1. bare Re(0001), recoil ejection of Re from the surface, kick along the outward normal to the Re atom, which has 9 Re-Re bonds to the surface and is outermost, 0.79 nm² cell at 0 K, one trajectory after a recoil of 11.34 eV: r2SCAN molecular dynamics force on rhenium directed back towards the surface at 167.72 fs 1.23 eV/Å, force on rhenium directed back towards the surface at 215.72 fs 0.54 eV/Å, force on rhenium directed back towards the surface at 275.72 fs 0.27 eV/Å